DFT results

[r2SCAN] wurtzite aluminum nitride (P6_3mc, no. 186), gallium–nitrogen complex (Ga_Al–N_i), q = +3 (remark: such values missed their lab check, which had only other elements): initial-state Al 2p binding-energy shift from the perfect crystal (one atom 3.0 Å from the defect's centre) = 2.15 eV, initial-state Al 2p binding-energy shift from the perfect crystal (one atom 3.1 Å from the defect's centre) = 1.80 eV, initial-state Al 2p binding-energy shift from the perfect crystal (one atom 3.3 Å from the defect's centre) = 1.84 eV, initial-state Al 2p binding-energy shift from the perfect crystal (mean over 2 atoms 3.6 Å from the defect's centre) = 1.13 eV, initial-state Al 2p binding-energy shift from the perfect crystal (mean over 2 atoms 3.8 Å from the defect's centre, the lower in value of 2 sorts there) = 1.12 eV, initial-state Al 2p binding-energy shift from the perfect crystal (one atom 3.8 Å from the defect's centre, the higher in value of 2 sorts there) = 1.22 eV
[r2SCAN] alpha-alumina (R-3c, no. 167), lanthanum–oxygen complex (La_Al–O_i), q = -2 (remark: such values missed their lab check, which had only other elements): initial-state Al 2p binding-energy shift from the perfect crystal (one atom 1.6 Å from the defect's centre, the lower in value of 2 sorts there) = -0.86 eV, initial-state Al 2p binding-energy shift from the perfect crystal (one atom 1.6 Å from the defect's centre, the higher in value of 2 sorts there) = -0.63 eV, initial-state Al 2p binding-energy shift from the perfect crystal (one atom 1.9 Å from the defect's centre) = -0.48 eV, initial-state Al 2p binding-energy shift from the perfect crystal (one atom 2.4 Å from the defect's centre) = -0.59 eV, initial-state Al 2p binding-energy shift from the perfect crystal (one atom 3.4 Å from the defect's centre) = -0.59 eV, initial-state Al 2p binding-energy shift from the perfect crystal (one atom 3.5 Å from the defect's centre) = -0.42 eV